* Al4SeS3 [P3m1]: r²SCANh theoretical widest gap near the Fermi level 2.101 eV, theoretical gap between filled and empty levels 2.101 eV
* Bi2Al4O9 [Pbam]: PBEsol+D3(BJ) theoretical widest gap near the Fermi level 2.630 eV, theoretical gap between filled and empty levels 2.630 eV
* TiSi<sub>2</sub>O<sub>6</sub> [C222], Sn incorporated on the Ti sublattice (Sn<sub>Ti</sub>), 1 in 4: PBEsol theoretical widest gap near the Fermi level 3.938 eV, theoretical gap between filled and empty levels 3.938 eV
* ordered Cd<sub>0.25</sub>Hg<sub>0.25</sub>Zn<sub>0.5</sub>S [R3m], P incorporated on the S sublattice (P<sub>S</sub>) (next to 1 Hg and 3 Zn), 6.25% P: LDA theoretical widest gap near the Fermi level 0.800 eV, theoretical gap between filled and empty levels 0.000 eV
* barium strontium oxide Ba<sub>5</sub>SrO<sub>6</sub> [C2/m]: PBE theoretical widest gap near the Fermi level 2.196 eV, theoretical gap between filled and empty levels 2.196 eV
* ZnSiN<sub>2</sub> [R3m], B incorporated on the Si sublattice (B<sub>Si</sub>), 14.3% B: LDA theoretical widest gap near the Fermi level 1.514 eV, theoretical gap between filled and empty levels 0.000 eV
* ordered Ge<sub>1.5</sub>Si<sub>1.5</sub>N<sub>4</sub> [Pm]: HSE06@PBE theoretical widest gap near the Fermi level 4.855 eV, theoretical gap between filled and empty levels 4.855 eV
* scandium indium aluminum nitride Sc<sub>2</sub>InAl<sub>3</sub>N<sub>6</sub> [Amm2], neutral N vacancy defect (Vac<sub>N</sub>) (site 5 of 6), 24-atom cell: revTPSS theoretical widest gap near the Fermi level 0.797 eV, theoretical gap between filled and empty levels 0.000 eV
* ScIn3O6 [R3], Zr substituting for Sc, 1 in 4: LAK theoretical widest gap near the Fermi level 3.086 eV, theoretical gap between filled and empty levels 0.000 eV
* Hg2Zn3S2Se3 [Cm], neutral Hg vacancy (next to 1 S and 3 Se), 30-atom cell: r2SCAN theoretical widest gap near the Fermi level 0.593 eV, theoretical gap between filled and empty levels 0.000 eV
* ordered AlSe<sub>0.5</sub>S<sub>0.5</sub>, Cd incorporated on the Al sublattice (Cd<sub>Al</sub>) (next to 1 Al and 3 S) in a sheet, 12.5% Cd: LDA theoretical widest gap near the Fermi level 1.688 eV, theoretical gap between filled and empty levels 0.000 eV
* MgSn5O6 [Cm], neutral O vacancy (site 2 of 3), 36-atom cell: HSE06+D3(BJ)-ATM theoretical widest gap near the Fermi level 0.545 eV, theoretical gap between filled and empty levels 0.545 eV